Calculated properties

Within PBEsol, orthorhombic Nb3CN2(010) surface (space group Immm) (slab thickness = 8.8 Å) (remark: doubtful: it includes the strain energy of another functional's geometry) is found to have a surface energy per unit area of 1.49 J m⁻².

The (11-20) surface of Mg4CdS5 (space group R3m) (4.1 Å film) was studied in revTPSS (remark: doubtful: it includes the strain energy of another functional's geometry), where its surface energy per unit area equals 0.47 J m⁻².

D022-Ga3Ti(100) surface (slab thickness = 5.6 Å) was studied in PBEsol, where its surface energy per unit area equals 1.68 J m⁻².

The (10-10) surface of HfZrC2 (space group R-3m) (4.7 Å film) was studied in PBEsol, where its surface energy per unit area equals 4.22 J m⁻².

Within PET-MAD-S 1.6 (machine-learned potential), L12 Au3Pd(111) surface (slab thickness = 7.0 Å) is found to have a surface energy per unit area of 1.08 J m⁻².

Within EAM (force field), orthorhombic MoTi(100) surface (space group Cmmm) (slab thickness = 9.5 Å) is found to have a surface energy per unit area of 2.02 J m⁻².

Within SevenNet-l3i5+D3(BJ) (machine-learned potential), rhombohedral aluminium oxide(11-20) surface (space group R-3) (slab thickness = 9.6 Å) is found to have a surface energy per unit area of 2.05 J m⁻². In the lab, Al2O3 (phase not stated) shows a mean surface energy of 0.905 J/m² (polycrystal).

Within PET-MAD-S 1.6 (machine-learned potential), the (110) surface of TaNbRu2 (space group P4/mmm) (8.6 Å film) is found to have a surface energy per unit area of 2.63 J m⁻².